DFT results

Calculations on Pb2BiTaO6 (P4/mmm) (at 6 GPa) with DFT-PBE yield an average volume per atom of 14.9 A^3/atom.